Computed values

Compound & Space group & System & Method & Result \\
\hline
InTeS & Pc & - & DFT-HSE06 & calculated E$_{gap}$ 0.41 eV \\
PtRh$_4$Sr$_2$B$_4$ & Fmmm, no. 69 & - & DFT-r2SCAN & D$_{calc}$ 8.66 g/cc; formation energy with respect to competing phases -19 meV per atom; cohesive energy per atom 5.75 eV atom⁻¹; electronic density of states at the Fermi level N(E$_F$) 0.09 per eV per atom \\
Zr2Co21B6 & Fm-3m & (111) surface & DFT-r2SCAN & surface energy 2.42 J m-2 \\
Cu$_{15}$Y$_4$GdBa$_{10}$O$_{35}$ & Pmmm, no. 47 & - & DFT-r2SCAN & magnetic moment 0.00 Bohr magnetons per atom \\